GeC2N2S2 (P-1), with the lattice vectors of SnC2N2S2 by DD-r2SCANH+SOC => calculated bandgap energy 3.64 eV